Calculated properties

[optB88-vdW] PbGa2S2Se2 (Cccm): mean electron effective mass = 0.36 electron masses
[DFT-LDA] RbPdO6Br (P312): mean electron effective mass = 1.74 electron masses
[DFT-LDA] B4AsP3 (P-43m): mean electron effective mass = 0.39 electron masses
[DFT (PBEsol)] K2Li2Cd2Se3S (C2): mean electron effective mass = 0.19 electron masses
[DFT (PBEsol)] HfV2WO10 (P4) (remark: doubtful): mean electron effective mass = 1.01 electron masses
[HSE06 hybrid DFT] RbSr2TaO5 (Immm): mean electron effective mass = 1.33 electron masses
[DFT (PBEsol)] ScInO3 (Pna21): mean electron effective mass = 0.37 electron masses
[vdW-DF-C09] Rb2LiInBr2Cl4 (P-1): mean electron effective mass = 0.63 electron masses